Calculated properties

r2SCAN meta-GGA predicts that SiSe2 (I-42d) has a bulk elastic modulus of 25 GPa.

r2SCAN+U+rVV10 predicts that I11Mn2Rb7 (C2/c) has a bulk elastic modulus of 10 GPa.